Relaxed structures from a DFT study of the aqueous oxidation of the Si-H bond of Si(CH3)3-H (a cluster model of hydrogen-rich SiC or SiCO) by H2O2; 3 further explicit waters, one-step oxidation

They can include metastable forms and fragments. Learned potentials proposed many of the starting structures.

The reactants' complex (3 C, 18 H, 5 O and 1 Si atoms, singlet), relaxed in B3LYP-D4 in a continuum of water:
27
pbc="F F F"
C -2.223 0.807 1.847
Si -2.028 -0.69 0.735
C -1.428 -0.17 -0.961
C -0.849 -1.924 1.511
H -3.364 -1.347 0.584
O 2.661 0.659 -2.999
O 1.701 -0.42 -3.033
O 1.376 2.418 -1.405
O 1.745 0.954 0.929
O 2.095 -1.387 -0.547
H -1.25 1.309 1.986
H -2.923 1.541 1.412
H -2.602 0.52 2.842
H -2.145 0.512 -1.445
H -0.462 0.353 -0.881
H -1.285 -1.042 -1.621
H -0.682 -2.789 0.848
H 0.127 -1.449 1.705
H -1.239 -2.299 2.472
H 2.185 1.354 -2.464
H 1.824 -0.844 -2.138
H 1.454 1.955 -0.538
H 0.427 2.415 -1.601
H 2.516 1.225 1.453
H 1.002 0.958 1.554
H 1.409 -2.017 -0.278
H 1.958 -0.603 0.033

The products' complex (3 C, 18 H, 5 O and 1 Si atoms, singlet), relaxed in B3LYP-D4 in a continuum of water:
27
pbc="F F F"
C -1.23 0.671 -0.978
Si 0.1 -0.574 -1.39
C -0.642 -2.165 -2.013
C 1.308 0.153 -2.613
H -0.037 -1.566 1.328
O -0.661 -1.806 2.061
O 0.926 -0.989 0.015
O 0.223 2.455 2.226
O -1.746 0.623 2.691
O 2.288 1.042 1.162
H -1.777 0.971 -1.888
H -0.795 1.579 -0.529
H -1.959 0.253 -0.265
H 0.141 -2.906 -2.245
H -1.225 -1.986 -2.932
H -1.32 -2.606 -1.263
H 0.793 0.432 -3.548
H 2.105 -0.566 -2.864
H 1.783 1.061 -2.205
H -0.101 -2.164 2.766
H 1.458 -0.258 0.431
H 0.426 2.862 3.082
H -0.502 1.803 2.413
H -1.372 -0.272 2.48
H -2.451 0.754 2.038
H 2.699 1.599 0.484
H 1.568 1.6 1.556
